{"compound": "BaAgZn₂ intermetallic", "space_group": "R3̄m, rhombohedral", "method": "BEEF-vdW", "density of states within about 0.4 eV of the Fermi energy [states/eV per atom]": 0.694}
{"compound": "Cu₂Sn intermetallic", "space_group": "P4/nmm, tetragonal", "method": "hybrid DFT (HSE06)", "remark": "doubtful", "density of states within about 0.4 eV of the Fermi energy [states/eV per atom]": 0.265}